Calculated properties

- tetragonal MgNiAu6 (P4/mmm): r2SCAN meta-GGA lattice constant a 5.728 Å, lattice constant c 4.024 Å
- tetragonal Zr4PtSi (P4/mcc): r2SCAN meta-GGA lattice constant a 6.646 Å, lattice constant c 5.413 Å
- triclinic ordered Ge4RuAs0.5P3.5 (P1), middle pair: HSE06 hybrid DFT lattice constant a 8.913 Å, b-axis length 9.473 Å, lattice constant c 9.833 Å, minimum As–As separation 3.975 Å
- tetragonal Ca4MgAg (P4/mmm), indium atom occupying a magnesium lattice site, 25% In: r2SCAN meta-GGA lattice constant a 3.795 Å, lattice constant c 13.59 Å, mean dopant-site bond length (CN = 12) 3.482 Å, relative change in volume per atom -0.995 %
- monoclinic ordered In0.125Ga0.875Se0.5S0.5 (Pm): r²SCAN+D3(BJ) lattice constant a 6.415 Å, b-axis length 3.702 Å, lattice constant c 15.96 Å
- orthorhombic TaRuP (Pnma): r2SCAN meta-GGA lattice constant a 6.299 Å, b-axis length 3.710 Å, lattice constant c 7.165 Å
- tetragonal CrIr2Rh (I-4m2): r2SCAN meta-GGA lattice constant a 3.794 Å, lattice constant c 7.596 Å
- hexagonal CoPt2 (P-62m): DFT (PBEsol) lattice constant a 7.286 Å, lattice constant c 2.692 Å
- V2W7 (P-3m1), Mo substituting for W (next to 1 V and 7 W), 1 in 28: r2SCAN meta-GGA lattice constant a 4.421 Å, lattice constant c 8.130 Å, mean dopant-site bond length (CN = 8) 2.707 Å, relative change in volume per atom -0.064 %
- orthorhombic BaMg2Ga6 (Immm): r2SCAN meta-GGA lattice constant a 4.334 Å, b-axis length 7.638 Å, lattice constant c 11.97 Å
- hexagonal TiC (P63/mmc): r2SCAN meta-GGA lattice constant a 3.045 Å, lattice constant c 5.362 Å, ρ_calc 4.619 g/cm^3, average nearest-neighbor distance 2.211 Å, average distance between Ti and its 6 nearest neighbours 2.211 Å; vs experimental value: a = 3.06 Å (hexagonal martensite, deformation-induced martensite); TiC (cubic, Fm-3m): density 4.93 g/cm³ (293 K)
- tetragonal ordered Ba0.5Sr0.5MgSi (P4mm): r2SCAN meta-GGA lattice constant a 4.592 Å, lattice constant c 7.723 Å
- tetragonal ZnTiN2 (I-42d): r2SCAN meta-GGA lattice constant a 4.576 Å, lattice constant c 9.133 Å
- monoclinic ZnS (Cm): r2SCAN meta-GGA lattice constant a 6.596 Å, b-axis length 3.807 Å, lattice constant c 15.75 Å
- V4AuCuC2 (P-6m2), Zn substituting for Cu, 1 in 4: r2SCAN meta-GGA lattice constant a 2.905 Å, lattice constant c 13.03 Å, mean dopant-site bond length (CN = 12) 2.797 Å, relative change in volume per atom 0.534 %
- SiSn (P3m1), Bi substituting for Sn (site 1 of 4), 1 in 16: r2SCAN meta-GGA lattice constant a 4.275 Å, lattice constant c 13.89 Å, mean dopant-site bond length (CN = 4) 2.722 Å, relative change in volume per atom 1.151 %
- monoclinic Tl3In2I5 (C2/m): HSE06 hybrid DFT lattice constant a 16.60 Å, b-axis length 5.006 Å, lattice constant c 12.26 Å, ρ_calc 5.532 g/cm^3, average nearest-neighbor distance 3.531 Å, lattice angle β of the conventional cell 119.5 degrees
- Ca2YAu2AgIn3 (Cm), Cd substituting for Ca, 1 in 6: r2SCAN meta-GGA lattice constant a 7.945 Å, b-axis length 13.73 Å, lattice constant c 3.800 Å, mean dopant-site bond length (CN = 11) 3.172 Å, relative change in volume per atom -1.157 %
- MoVC2, (10-10) surface slab, about 10 Å thick: DFT (PBEsol) lattice constant a 2.867 Å, b-axis length 5.458 Å, average nearest-neighbor distance 2.066 Å, thickness excluding van der Waals radii 8.524 Å
- B2 PdCu (Pm-3m), gold atom occupying a palladium lattice site, 1 in 16: r2SCAN meta-GGA lattice constant a 2.985 Å, mean dopant-site bond length (CN = 8) 2.609 Å, relative change in volume per atom 0.514 %
- monoclinic IrPt4Pd3 (C2/m), zinc atom occupying a palladium lattice site (next to 4 Pd and 8 Pt), 1 in 12: r2SCAN meta-GGA lattice constant a 5.511 Å, b-axis length 5.511 Å, lattice constant c 8.329 Å, mean dopant-site bond length (CN = 12) 2.754 Å, relative change in volume per atom -0.323 %
- orthorhombic YTeBr (Pmmn), lutetium atom occupying an yttrium lattice site, 1 in 8: r²SCAN+D3(BJ) lattice constant a 4.203 Å, b-axis length 6.066 Å, lattice constant c 8.126 Å, mean dopant-site bond length (CN = 6) 2.930 Å, relative change in volume per atom -0.634 %
- SnGeTe2 (C2): r2SCAN meta-GGA lattice constant a 7.552 Å, b-axis length 13.68 Å, lattice constant c 7.551 Å
- monoclinic Hg2Mo2O7 (P2/c), niobium atom occupying a molybdenum lattice site, 1 in 8: r2SCAN meta-GGA (remark: doubtful: the cells may differ in a second way, such as a distortion that only some of them made, so their differences needn't come from the stated change) lattice constant a 6.016 Å, b-axis length 3.904 Å, lattice constant c 14.32 Å, relative change in volume per atom -2.837 %
- tetragonal CaMgGa2 (P4/mmm), tin atom occupying a gallium lattice site, 1 in 16: r2SCAN meta-GGA lattice constant a 3.490 Å, lattice constant c 7.016 Å, mean dopant-site bond length (CN = 13) 3.215 Å, relative change in volume per atom 1.701 %
- orthorhombic Pt5Cu (Cmmm): r2SCAN meta-GGA lattice constant a 3.884 Å, b-axis length 11.73 Å, lattice constant c 3.885 Å, ρ_calc 19.49 g/cm^3, average nearest-neighbor distance 2.719 Å, shortest interatomic distance 2.704 Å
- BaSc2ZrO6 (Pmn21), Y substituting for Ba, 1 in 4: r2SCAN meta-GGA lattice constant a 7.928 Å, b-axis length 5.787 Å, lattice constant c 5.536 Å, mean dopant-site bond length (CN = 8) 2.489 Å, relative change in volume per atom -1.814 %
- hexagonal Pt2Si (P-62m), germanium atom occupying a silicon lattice site (site 1 of 2), 16.7% Ge: DFT (PBEsol) lattice constant a 6.528 Å, lattice constant c 3.548 Å, mean dopant-site bond length (CN = 9) 2.557 Å, relative change in volume per atom 1.268 %
- orthorhombic Sr4GaSi3 (Pmm2), aluminum atom occupying a silicon lattice site (site 1 of 3), 1 in 12: r2SCAN meta-GGA lattice constant a 4.163 Å, b-axis length 4.789 Å, lattice constant c 11.61 Å, mean dopant-site bond length (CN = 2) 2.590 Å, relative change in volume per atom 1.235 %
- tetragonal ordered BeS0.5Se0.5 (P-4m2), phosphorus atom occupying a sulfur lattice site, 1 in 16: HSE06 hybrid DFT lattice constant a 3.548 Å, lattice constant c 4.979 Å, mean dopant-site bond length (CN = 4) 2.179 Å, relative change in volume per atom 0.275 %
- orthorhombic K2AuSb (Cmcm), germanium atom occupying an antimony lattice site, 1 in 8: r2SCAN meta-GGA lattice constant a 10.40 Å, b-axis length 7.874 Å, lattice constant c 6.581 Å, mean dopant-site bond length (CN = 2) 2.485 Å, relative change in volume per atom -0.919 %
- ScIrRh6 (Fm-3m): r2SCAN meta-GGA lattice constant a 7.683 Å